Within r2SCAN, Zn₂GaO₂N (space group Cmc2₁, No. 36) (partner: Ag(111), face: (1 1 0)) is found to have a work of adhesion to Ag(111) by r2SCAN of 0.76 J/m² and a wetting ratio with Ag(111) by r2SCAN of 0.42.

Within r2SCAN, ZnBe3Te4 (space group I-42m) (partner: Ag(111)) is found to have a work of adhesion to Ag(111) by r2SCAN of 0.39 J/m², a wetting ratio with Ag(111) by r2SCAN of 0.22 and an energy of the interface with Ag(111) by r2SCAN of 0.91 J/m².

Within r2SCAN, K₂Ca(SeO₃)₂ (space group R-3m, No. 166) (partner: Ag(111)) is found to have a work of adhesion to Ag(111) by r2SCAN of 0.07 J/m², a wetting ratio with Ag(111) by r2SCAN of 0.04 and an energy of the interface with Ag(111) by r2SCAN of 1.09 J/m².

Li₄Ta₃NbO₁₂ (space group R3, No. 146) was studied in r2SCAN, where its work of adhesion to Ag(111) by r2SCAN equals 0.25 J/m² and its wetting ratio with Ag(111) by r2SCAN equals 0.14.